Formula & Symmetry & Case & observed & Functional & VBM depth below vacuum [eV] \\
\hline
CuPt-ordered InAlP2 & R3m & (11-20) surface, 16.2 Å film & - & HSE & 5.80 \\
cubic GaAs & - & (110) facet, thickness t = 16.3 Å & ionisation energy = 5.5 eV (zinc blende, single crystal, (110) face, cleaved in UHV) & GGA-PBE & 4.88 \\
Hg2STe & R3m & (11-20) surface, 8.8 Å film & - & AM05 & 5.11 \\
rutile GeO2 & P42/mnm & (101) surface, 7.3 Å film & - & HSE06@PBE & 8.72 \\